Simulation summary

Crystal	System	Functional	Electronic DOS in a window of about ±0.4 eV centered on the Fermi energy [states/eV per atom]
tantalum carbosulfide	substitutional Nb on the Ta site (Nb_{Ta}) in a sheet, sublattice concentration 1/14	rev-vdW-DF2	0.272